DFT (PBE) run on SiC [P-6m2, no. 187] (remark: doubtful: it includes the strain energy of another functional's geometry) finished: E − E(P3m1) = 1308 meV/atom